First-principles data

We ran GGA-PBEsol on substitutional I on the Te site (next to 3 Cd and 1 Mg) in ordered Cd0.5Mg0.5Te (space group No. 156) (+1.6% (0001) epitaxial strain, dopant fraction 1/18) and found that its unit-cell parameter a is 4.649 Å, its c is 7.388 Å, its avg. dopant–NN distance (4 neighbors) is 3.028 Å and its volume change per atom is 0.369 %.
We ran GGA-PBE on ordered Sn0.1Si0.4Ge0.5 (space group No. 8) and found that its unit-cell parameter a is 13.41 Å, its lattice parameter b is 4.045 Å and its c is 9.914 Å.